{"formula": "Si substituting for Mo at the asymmetric 60° grain boundary (-9 3 4)/(-5 -1 20) in C11b MoSi2", "case": "1.66 antisites per square nanometer, most stable of the structures examined", "xc": "r2SCAN", "remark": "not checked against measurements", "mean segregation energy per antisite atom (segregated state minus substitutional state in bulk MoSi2) [eV]": -5.00}